DFT results

crystal  symmetry  case  method  remark  ρ$_{ab}$ (phonon-limited, 300 K) [uOhm cm]  e-ph resistivity at 300 K (I ∥ c) [uOhm cm]  e-ph coupling constant  electron mean free path at 300 K [nm]
Sc$_{4}$Zn$_{3}$Si  R$\bar{3}$m, #166  -  r2SCAN meta-GGA  -  34.89  37.39  0.231  5.812
Mg$_{3}$Cu$_{3}$In  R$\bar{3}$m, #166  -  r2SCAN meta-GGA  -  7.343  11.38  0.389  12.29
Sc2C  R-3m  -  GGA-PBEsol  -  26.70  174.5  0.196  5.331
Ca$_{3}$AgMg$_{2}$  P4/mmm, #123  on the lattice of Ca3AgIn2  GGA-PBEsol  -  11.67  13.77  0.266  10.49
SrCu$_{2}$In$_{2}$  I4/mmm, #139  on the lattice of SrIr2In2  GGA-PBEsol  -  10.49  16.69  0.369  10.09
EuGe2-type barium disilicide  -  -0.75% biaxial strain in the (0001) plane  GGA-PBEsol  -  22.38  39.53  0.397  8.267
TaPt  P4/nmm, #129  -  r2SCAN meta-GGA  -  11.68  26.22  0.367  9.281
MoN  P63/mmc  +0.75% uniaxial strain along [0001]  GGA-PBEsol  -  11.48  44.08  0.645  5.265
ordered Ta$_{0.5}$Nb$_{0.5}$N  P$\bar{6}$, #174  -  r2SCAN meta-GGA  -  16.11  14.90  0.123  28.64
Ag$_{2}$Pd$_{3}$Sn$_{2}$  R3m, #160  -  r2SCAN meta-GGA  -  8.490  21.49  0.260  14.24
Ag5Sn  R32  on the lattice of Pd5Sn  GGA-PBEsol  -  5.660  5.623  0.200  25.54
ZrAlN$_{2}$  I4$_{1}$/amd, #141  on the lattice of NbAlN2  r2SCAN meta-GGA  -  11.17  33.03  0.411  10.24
CaAgCu  P4/nmm, #129  -  r2SCAN meta-GGA  -  7.388  24.11  0.155  20.84
AgAu  P4/nmm, #129  -  GGA-PBEsol  -  2.230  2.737  0.157  37.91
NbRhPtPd  I$\bar{4}$m2, #119  on the lattice of NbRhPtCu  r2SCAN meta-GGA  -  18.81  14.14  0.323  8.050
Co$_{2}$AlGa$_{2}$  P$\bar{3}$m1, #164  -  r2SCAN meta-GGA  -  17.28  19.55  0.348  5.222
VMo$_{2}$AlC$_{2}$  P6$_{3}$/mmc, #194  on the lattice of TiMo2AlC2  r2SCAN meta-GGA  -  27.34  101.4  0.614  3.306
BaRhIrGa$_{2}$  I$\bar{4}$m2, #119  -  r2SCAN meta-GGA  -  28.60  48.34  0.153  19.20
BaPtZnIn  R3m  -  r2SCAN meta-GGA  -  18.00  73.04  0.291  12.10
YHfZr  P3m1, #156  -  GGA-PBEsol  doubtful  79.01  81.22  1.352  1.358
PdAuIn$_{4}$  P4/mmm, #123  -  r2SCAN meta-GGA  -  6.675  7.219  0.354  16.36
MgAlB$_{4}$  P6/mmm, #191  1 + 1 superlattice  r2SCAN meta-GGA  -  3.281  5.217  0.253  45.49
TaVSi2As2  P4mm  -  GGA-PBEsol  doubtful  48.89  47.69  0.194  9.329
Pd$_{2}$AgZn$_{6}$  P$\bar{6}$2m, #189  -  r2SCAN meta-GGA  -  8.870  16.75  0.467  10.43
HfTaCd  P4/nmm, #129  on the lattice of HfTaAg  GGA-PBEsol  -  26.92  52.93  0.543  4.600
ZnZr2N  R-3m  -  r2SCAN meta-GGA  -  34.42  51.99  0.535  4.418
RuAl$_{4}$  P$\bar{6}$m2, #187  on the lattice of AgAl4  r2SCAN meta-GGA  -  10.15  7.901  0.486  10.71
PdCuSb$_{2}$  P$\bar{3}$m1, #164  on the lattice of PdAuSb2  GGA-PBEsol  -  15.64  25.39  0.543  6.978
SrAl  R$\bar{3}$m, #166  -  GGA-PBEsol  -  29.82  49.61  0.165  13.09
W$_{3}$MoAl$_{2}$C$_{2}$  P3m1, #156  -  r2SCAN meta-GGA  -  22.21  54.70  0.561  4.475
Y$_{2}$HfNbSi$_{2}$  P$\bar{4}$m2, #115  -  r2SCAN meta-GGA  -  46.21  123.0  0.308  4.643
ZrNb$_{2}$C$_{2}$  R$\bar{3}$m, #166  -  r2SCAN meta-GGA  -  16.87  20.93  0.242  13.06